Formula  System  Method  Remark  0 K thermochemical threshold energy [eV]
gas-phase ion-pair formation e⁻ + ZrCl3(Me-amd) → ZrCl3⁺ + Me-amd⁻ + e⁻  Me-amd: N,N'-dimethylacetamidinato  r2SCAN-D4//ωB97X-D3(BJ)  not checked against measurements  10.74